ligand dissociation step on Ir(211) (BH2OC(CF3)(CHC(CF3)(O))* → hfac* + BH2*), hfac: hexafluoroacetylacetonate
functional: RPBE//rev-vdW-DF2
remark: not checked against measurements; a bond is so stretched that an adsorbate may be little more than its pieces
reaction energy (each species adsorbed separately): -0.25 eV